We ran HSE on Mn<sub>5</sub>CuGe<sub>2</sub> (space group Amm2) (remark: doubtful) and found that its energy of mixing from Mn3Ge and Cu3Ge in the P63/mmc structure is -18.47 meV/atom.